{"formula": "bare Ru(10-10) surface", "case": "bis(ethylcyclopentadienyl)ruthenium adsorbed on a full inhibitor layer of (dimethylamino)trimethylsilane (bound by SiMe3(NMe2) → SiC5H14N* + ½ H2; 2.2 per nm²), 0.92 nm² cell", "xc": "r2SCAN+rVV10", "remark": "not checked against measurements; its electronic state is in doubt; r2SCAN+rVV10's magnetism here may be an artefact", "molecular adsorption energy (negative if bound) [eV]": -1.10}
{"formula": "amorphous HfO2 with 6.7 OH per nm²", "case": "tetrakis(dimethylamido)hafnium adsorbed on a full inhibitor layer of dichlorodimethylsilane (bound by SiMe2Cl2 + H* → SiC2H6Cl* + HCl; 3.3 per nm²), 1.19 nm² cell", "xc": "r2SCAN+rVV10", "remark": "not checked against measurements; one patch of a glass that a learned potential made", "molecular adsorption energy (negative if bound) [eV]": -0.74}
{"formula": "TiN(111) capped by 1 ML O in the next-layer N positions, with one in three O bearing H", "case": "tetrakis(tert-butoxo)hafnium adsorbed, 1.62 nm² cell", "xc": "r2SCAN+rVV10", "remark": "not checked against measurements; a lower, reacted state exists", "molecular adsorption energy (negative if bound) [eV]": -1.73}
{"formula": "amorphous SiO2 with a methylated surface, used as a model of SiOCH, having 2.8 Si-CH3 and 1.4 OH per square nanometer", "case": "tricarbonyl(trimethylenemethane)ruthenium adsorbed on a full inhibitor layer of (tert-butyl)(dimethylamino)dimethylsilane (bound by SiMe2(tBu)(NMe2) + H* → SiC6H15* + C2H7N; 0.7 per nm²), 1.45 nm² cell", "xc": "optB88-vdW//r2SCAN+rVV10", "remark": "not checked against measurements; one patch of a glass that a learned potential made; the slab may have a lower form", "molecular adsorption energy (negative if bound) [eV]": -0.77}